Calculated properties

According to DFT (LDA), substitutional Hg on the In site (site 2 of 3) in ordered InP0.5As0.5 [I212121] (1 in 16) has a computed energy of the lowest unoccupied state relative to the highest occupied state of 0.000 eV.

At the rMS-RPBEl level, Hg14BiSe9Te6 [Cm] shows a computed energy of the lowest unoccupied state relative to the highest occupied state of 0.000 eV.

According to DFT-HSE06, a neutral missing Ge atom (site 5 of 6) in Sn2Ge6Se7Te [Pm] (32-atom cell) (remark: doubtful: the cells may differ in a second way, such as a distortion that only some of them made, so their differences needn't come from the stated change) has a computed energy of the lowest unoccupied state relative to the highest occupied state of 0.000 eV.

According to DFT-HSE06, substitutional Mn on the Si site in HfPtSi [Pnma] (1 in 8) (remark: doubtful: the moment doesn't fit the electron count, so bands are partly filled on this k-mesh) has a computed energy of the lowest unoccupied state relative to the highest occupied state of 0.000 eV, a net spin magnetisation per cell of 3.5 μ_B and a maximum local spin moment of 3.977 μ_B.

According to DFT-HSE06, substitutional Au on the Cu site in CuSiO3 [Pmma] (1 in 6) (remark: not the ground state) has a computed energy of the lowest unoccupied state relative to the highest occupied state of 2.392 eV, a net spin magnetisation per cell of 4 μ_B and a maximum local spin moment of 0.784 μ_B.

At the DFT-PBEsol level, Ta2Nb6AsP7 [Amm2] shows a computed energy of the lowest unoccupied state relative to the highest occupied state of 0.000 eV.

At the DFT-r2SCAN level, Cd substituting for Ge (6-fold site) in Al6Ge5 [R-3c] (1 in 20) shows a computed energy of the lowest unoccupied state relative to the highest occupied state of 0.000 eV.

According to DFT-r2SCAN, a neutral missing As atom (site 1 of 2) in ordered AlAs0.5Sb0.5 [P3m1] (32-atom cell) (remark: doubtful: the moment doesn't fit the electron count, so bands are partly filled on this k-mesh) has a computed energy of the lowest unoccupied state relative to the highest occupied state of 0.000 eV.

At the DSH level, substitutional W on the Lu site in zircon-type LuVO4 (16.7% W) shows a computed energy of the lowest unoccupied state relative to the highest occupied state of 3.478 eV, a net spin magnetisation per cell of 3 μ_B and a maximum local spin moment of 0.796 μ_B.

At the DFT (LDA) level, V substituting for Zn in ZnTe [F-43m] (25% V) shows a computed energy of the lowest unoccupied state relative to the highest occupied state of 0.000 eV.

At the LAK level, a neutral missing Ge atom (site 3 of 7) in Ge11Si [R3] (48-atom cell) shows a computed energy of the lowest unoccupied state relative to the highest occupied state of 0.000 eV.

According to DFT-HSE06, substitutional Al on the Cd site (next to 1 S and 3 Te) in CdZn3S3Te [P3m1] (1 in 6) has a computed energy of the lowest unoccupied state relative to the highest occupied state of 0.000 eV.

At the N12 level, substitutional Mg on the Ga site (site 3 of 3) in Ga3AlP2Sb2 [Pm] (1 in 12) shows a computed energy of the lowest unoccupied state relative to the highest occupied state of 0.000 eV.

At the DFT-r2SCAN level, a neutral missing As atom (site 3 of 3) in ordered AlP0.25As0.75 [Pmn21] (32-atom cell) shows a computed energy of the lowest unoccupied state relative to the highest occupied state of 0.000 eV.

At the DFT (LDA) level, a neutral missing Ga atom (site 1 of 7) in InGa7As2Sb6 [P1] (32-atom cell) shows a computed energy of the lowest unoccupied state relative to the highest occupied state of 0.000 eV.

According to DD-r²SCANH, a neutral missing Se atom (3-fold site) in Cs2SrSn2Se4 [C2/m] (27-atom cell) has a computed energy of the lowest unoccupied state relative to the highest occupied state of 1.008 eV.